Computed values

Within r2SCAN meta-GGA, Ba₃Sc₂H₆O₃ [#167] is found to have a formation energy from the elements of -1.7 eV atom⁻¹.
SnTe [Pnma] was studied in the study of doping limits (r2SCAN+rVV10, against HSE06's band edges), where its n-type doping limit below the conduction band minimum equals -0.19 eV and its p-type doping limit above the VBM equals -0.46 eV.
Zr₃Ga [#223] was studied in r2SCAN meta-GGA, where its elastic shear modulus equals 54 GPa and its Young's modulus equals 139 GPa.
RbCdCl3 [Pnma] was studied in r2SCAN+rVV10, where its net spin moment equals 0.0 μB per atom.
cadmium hydroxyfluoride [#186] was studied in r2SCAN+rVV10, where its bulk modulus B equals 53 GPa.
Cs₆RbSiAs₇S₁₅ [#1] was studied in HSE06 hybrid DFT, where its calculated Eg equals 2.7 eV.
Within HSE06 hybrid DFT, NaCaScSe₃ [#12] is found to have a net spin moment of 0.0 μB per atom.
Within r2SCAN meta-GGA, CaPt₈ [#139] is found to have a crystallographic density Dx of 18.55 g cm⁻³, an energy above the convex hull of competing phases of 142 meV atom⁻¹, a cohesive energy (E_coh) of 5.53 eV atom⁻¹ and a density of states at the Fermi level of 1.08 per eV per atom.
Mg₄W₃Mo₂N₁₀H₂ [#194] was studied in DD-RSH-CAM, where its calculated DD-RSH-CAM band gap equals 0.98 eV.
the (0 0 1) vanadyl arsenate surface [#14] was studied in r2SCAN+rVV10, where its γ_surf equals 0.3 J m⁻².
Rh2O3 [R-3c] was studied in r2SCAN meta-GGA, where its formation energy from the elements equals -0.9 eV atom⁻¹. Experiment gives Rh2O3 (phase not stated) a formation enthalpy of -0.79263 eV/atom (298 K).
Ti₉Ta₃Sn₃C₈As₃ [#6] was studied in DFT (PBEsol), where its elastic shear modulus equals 51 GPa and its Young's modulus equals 135 GPa.